{"compound": "bare RuAl(110)", "system": "surface Ru atom (bonded to 6 Al and 4 Ru, and to 2 C and Co of the adsorbate; 0.3 Å above the adsorbate-free surface's top heavy atom; one of 2 alike) beside intact adsorbed CoCp2, coverage 1.00 per nm²", "method": "PBEsol ΔSCF on r2SCAN+rVV10 geometries", "remark": "its lab check passed, but had no case like this; partly dissociated, with a bond stretched by over 18%; at best metastable, as a reacted form is lower", "XPS chemical shift of Ru 3d5/2 from the substrate component [eV]": 0.43}